First-principles data

We ran PBEsol on HSE06 geometries on a zinc atom occupying an yttrium lattice site in cubic yttrium oxide [Ia3̄] (charge 0, spin 1/2, on the Y site with 6 O at a mean 2.28 Å, about C1 symmetry, nucleus: Y with 6 O at 2.25 to 2.29 Å, 2.26 Å from the atom with the most spin) (remark: a lower, rearranged state exists) and found that its Voronoi atomic spin population ρ is -0.010 electrons.
When a Ga atom (bonded to 4 O; to 5 O without the defect; 2.38 Å from the defect) at an O vacancy (charge +2; the missing O was bonded to 3 Ga; nearest metals Ga at 1.9 Å, Ga at 2.1 Å, Ga at 2.4 Å, Ga at 3.5 Å and Ga at 3.5 Å) in amorphous-phase Ga₂O₃ is calculated with HSE06 on r²SCAN geometries (remark: such values missed their lab check; a learned potential made the glass), the C_Q (e²qQ/h) of ⁷¹Ga is 35.0 MHz.
When the etch step (*N)2Si(OH)2 + H2O(g) + H2O(g) → (*N)Si(OH)3 + *NH + H2O(g) (H2O breaking the Si-N back bond, with a second H2O as the proton's relay; once the site has reacted with 1 H2O; the site also has a dative bond to *NH2) on β-Si₃N₄(0001) with a mixed termination of 6.0 OH nm⁻² and 6.0 NH nm⁻² (1.50 nm² cell) is calculated with r²SCAN+rVV10 (remark: not checked against measurements; includes the relief of any strain from the step before; the surface is metastable, as it has a lower form), the ΣE(isolated products) − ΣE(isolated reactants) is 0.05 eV and the energy change on forming the adsorbed products from the separated reactants is -0.44 eV.
We ran HSE06 on r²SCAN geometries on Mg-doped InAlP₂ (P-4m2, 1.4×10²¹ cm⁻³, 12.5% of Al sites substituted) (ordered alloy, periodic array of neutral dopants, at the undoped r2SCAN lattice, no spin-orbit coupling) (remark: this method missed its lab check) and found that its calculated band-gap change ΔEg for jellium hole doping of the pure host to the same carrier concentration is 0.011 eV, its m*_opt (undoped host + jellium, same hole concentration) is 0.664 m₀ and its unscreened intraband plasma energy ħω_p of the undoped host cell charged with an equal number of holes in jellium is 1.68 eV.
We ran r²SCAN + defect scattering theory on the nitrogen-vacancy pair (Nᵢ–V_Zr) in zirconium trialuminide [I4/mmm] (D023 structure) (remark: not checked against measurements; another form has nearly the same energy) and found that its orientationally averaged specific residual resistivity (dilute limit) is 46.5 μΩ cm per at.%, its residual resistivity increase per at.% of defects along [100], dilute limit is 34.6 μΩ cm per at.% and its specific residual resistivity along the c axis (dilute limit) is 70.5 μΩ cm per at.%.
We ran DFT-r2SCAN on heavily doped GaAs (F-43m) with 3.12% substitution of Ga by Ca ([Ca] = 6.9×10²⁰ cm⁻³) (periodic array of neutral dopants, at the undoped r2SCAN lattice, no spin-orbit coupling) (remark: not checked against measurements) and found that its L-valley energy relative to the conduction band minimum in the undoped host is 0.409 eV and its change in L-valley energy upon doping, measured from the conduction band edge is 0.014 eV.
When the band of the O-H stretch of hydrogen-bonded OH bonded to Hf and Si (one mode per cell) at the reacting site before the step O-HfCl3* + H2O2 → O-HfCl2(OOH)* + HCl (earlier: HfCl4 binds at O-H and loses Cl as HCl) on α-cristobalite SiO2(101) with 4.9 single silanols per nm² (1.6 nm² cell) is calculated with DFT-PBEsol (remark: not checked against measurements; rough, from few k-points), the sum of the two in-plane components of the infrared intensity per cell is 840 km/mol.
When the deposition of TiSi₂(s) from TiBr₄(g) and 4 SiH₃CH₃(g), releasing 2 SiBr₂(g), 4 H₂(g) and 4 CH₄(g) is calculated with ωB97M(2) with measured sublimation enthalpies and rev-vdW-DF2's formation energy of the solid (remark: the same calculation in ωB97M-V missed its lab check), the enthalpy of reaction at 298 K is 1.46 eV.
We ran HSE06 on r²SCAN+rVV10 geometries on a polar o-phase (Pca21) ZrO₂ (100) film with 6 layers of metal ions and vacuum on both sides (polar axis c, with 1 × (3 O replaced by 2 N) on each face per 26 Å² cell) (remark: not checked against measurements; the k-mesh can miss a band edge) and found that its energy from the valence band maximum to the vacuum level (average of both surfaces) is 7.46 eV and its electron affinity averaged over both surfaces is 3.37 eV.
When Ru on Ti's site in rutile TiO2 [P42/mnm] (charge 0, spin 1, about D2h symmetry, nucleus: Ru with 6 O at 1.94 to 2.00 Å, part of the defect and with the most spin) is calculated with r²SCAN on HSE06 geometries (remark: transition-metal guests' couplings missed their lab check; the orbital term is left out, and may be large), the ¹⁰¹Ru isotropic hyperfine constant is 76.6 MHz and the axial component b of the ¹⁰¹Ru hyperfine tensor (A∥ = A_iso + 2b) is -15.8 MHz.
When an H atom (neighbours Zn at 1.62 Å (which has 3 O), Zn at 1.71 Å (3 O); nearest O at 2.42 and 2.97 Å) at an O vacancy holding one H (charge +1; as H on metal; the missing O was bonded to 4 Zn; nearest metals Zn at 1.9 Å, Zn at 2.0 Å, Zn at 2.1 Å, Zn at 3.1 Å and Zn at 3.1 Å) in amorphous ternary oxide containing indium and zinc in a mole ratio of 1 to 5 is calculated with LAK on r²SCAN geometries (remark: such values missed their lab check, which had only other elements; a learned potential made the glass), the ²H quadrupole coupling constant C_Q is 0.061 MHz and the asymmetry parameter η of the electric field gradient tensor is 0.56.
We ran HSE06 on r²SCAN geometries on a Zn atom (bonded to 4 O; 3.50 Å from the defect) at an O vacancy (charge +2; the missing O was bonded to 1 Ga and 2 Zn; nearest metals Zn at 2.4 Å, Ga at 2.4 Å, Zn at 3.0 Å, Zn at 3.2 Å and Zn at 3.5 Å) in amorphous ternary oxide containing gallium and zinc in a mole ratio of 1 to 2 (remark: such values missed their lab check; a learned potential made the glass; the sign means little, as η is near 1) and found that its C_Q(⁶⁷Zn) is 32.1 MHz.
When Rh diffusion along the [12̄10] symmetric tilt boundary with a (101̄1) boundary plane in hcp Ru is calculated with DFT-PBEsol (remark: the same calculation in r2SCAN missed its lab check), the Rh_Ru–V_Ru pair migration barrier along [12̄10] is 1.99 eV and the Rh_Ru–V_Ru pair migration barrier along [101̄2̄] is 2.59 eV.
We ran DFT-r2SCAN on a C dangling bond (backed by three Si, a C adatom over a second-layer C) with added Cl near the interface of SiO2 on the polar faces of 4H-SiC (0.4 Å into the amorphous SiO2 from interface 1, the Si face, (0001), of 4H-SiC against SiO2) (remark: one site in one model; the site was built around H, so may be tight; a lower structure may be missing; not checked against measurements) and found that its energy released on binding a free Cl atom, with the defect in charge state 0 both before and after is 2.87 eV, its energy cost of removing the bound Cl as a free atom with EF at mid-gap of 4H-SiC is 2.17 eV and its chlorine binding energy referenced to the isolated atom in the n-type limit (Fermi energy at the CBM of 4H-SiC, positive if favorable) is 2.87 eV.
We ran HSE06 on r²SCAN geometries on an H atom (neighbours Zn at 1.63 Å (which has 3 O), Zn at 1.68 Å (4 O); nearest O at 2.45 and 2.77 Å) at interstitial H (charge -1; as H on metal; nearest metals Zn at 1.6 Å, Zn at 1.7 Å, Zn at 2.8 Å, Zn at 3.1 Å and Zn at 3.2 Å) in amorphous ternary oxide containing indium and zinc in a mole ratio of 1 to 3 (remark: such values missed their lab check, which had only other elements; a learned potential made the glass; usually not the lowest form at this charge; includes a lasting rearrangement of the glass) and found that its ²H quadrupole coupling constant C_Q is 0.085 MHz and its asymmetry parameter η of the electric field gradient tensor is 0.19.
When a chlorine atom occupying an antimony lattice site in ordered AlSb₀.₁₂₅As₀.₈₇₅ [F4̄3m] (an ordered alloy) is calculated with DFT-HSE06, the nearest-neighbour Cl–Al distance, charge state +2 is 2.64 Å, the off-center distance of the Cl dopant, charge state +2 is 0.03 Å, the nearest-neighbour Cl–Al distance, charge state +1 is 2.51 Å, the off-center distance of the Cl dopant, charge state +1 is 0.23 Å, the nearest-neighbour Cl–Al distance, charge state 0 is 2.52 Å and the off-center distance of the Cl dopant, charge state 0 is 0.27 Å.
When a fluorine interstitial defect in vanadium nitride [P6̄m2] (under 1 bar each of HF and H2, if no compound forms) is calculated with RPBE on rescaled r²SCAN geometries (remark: not checked against measurements), the log₁₀ ceq (dissolved F atoms per host atom, T = 100 °C) is -75.6, the log₁₀ ceq (dissolved F atoms per host atom, T = 400 °C) is -44.4 and the log₁₀ ceq (dissolved F atoms per host atom, T = 800 °C) is -29.9.
When an O atom (bonded to 1 Ga and 3 Zn; 2.93 Å from the defect) at interstitial H (charge -1; as H on metal; nearest metals Zn at 1.6 Å, Ga at 1.8 Å, Zn at 2.4 Å, Ga at 3.0 Å and Zn at 3.1 Å) in amorphous ternary oxide containing gallium and zinc in a mole ratio of 1 to 1 is calculated with HSE06 on r²SCAN geometries (remark: such values missed their lab check; a learned potential made the glass; usually not the lowest form at this charge), the ¹⁷O C_Q is -2.87 MHz.
We ran r²SCAN-D4/SMD//B3LYP-D4 on the reaction of SiF₃-H with aqueous H₃O⁺ that breaks the Si-H bond by acid hydrolysis (3 further explicit waters, etchant at 1 mol/L, associative path) (remark: this method missed its lab check; the change with temperature is unreliable; probably too high, as the hydronium must stay beside the bond) and found that its base-10 logarithm of the per-bond Eyring rate in s⁻¹ at 80 °C and an etchant concentration of 1 mol L⁻¹ is -1.8 and its base-10 logarithm of the per-bond Eyring rate in s⁻¹ at 160 °C and an etchant concentration of 1 mol L⁻¹ is -1.0.
When the homogeneous gas-phase protolytic reaction between SiH₂Cl₂ and HBr producing SiH₂BrCl and HCl is calculated with ωB97M-V//ωB97X-D3(BJ), the Eckart κ(T) for the highest transition state at T = 100 °C is 1, the Eckart κ(T) for the highest transition state at T = 200 °C is 1, the Eckart κ(T) for the highest transition state at T = 300 °C is 1 and the Eckart κ(T) for the highest transition state at T = 400 °C is 1.
When gaseous YOBr (name: bromooxoyttrium) is calculated with G0W0@ωB97X-D3(BJ)//ωB97X-D3(BJ) (remark: not checked against measurements), the BE of occupied level 7 (levels counted from the highest, degeneracies grouped) is 22.4 eV, the BE of occupied level 8 (levels counted from the highest, degeneracies grouped) is 24.2 eV and the BE of occupied level 9 (levels counted from the highest, degeneracies grouped) is 32.8 eV.
When the reaction Fe* + en(g) → Fe(en)* (en = ethylenediamine) at a top Fe atom (originally bonded to 5 Cl) on FeCl₂(101̄4) surface (1.50 nm² cell) is calculated with HSE06-D3(BJ)//r²SCAN+rVV10 (remark: not checked against measurements), the ligand uptake energy (negative = exothermic) is -1.77 eV.
We ran r²SCAN+rVV10 on rescaled PBEsol geometries on a (5 5 3)-oriented surface of cobalt [Fm3̄m] (unreconstructed, vicinal to (111)) (remark: not checked against measurements) and found that its surface energy γ is 2.9 J/m^2. As measured, Co (Fm-3m) has a mean surface energy of 1.95 J/m² (solid-vapour, near melting point).
We ran r²SCAN+rVV10 on Co at the coherent Cu(111)–2 ML h-BN interface (substituting on the most compressed Cu site, one solute atom per 0.66 nm², matched at 1:1 surface cells, rotated by 0°, BN strained by 0.7% and 0.7%) (remark: not checked against measurements; an idealized interface, with no sites tried inside the BN) and found that its solute binding energy relative to a substitutional site in bulk Cu, negative if bound is 0.01 eV.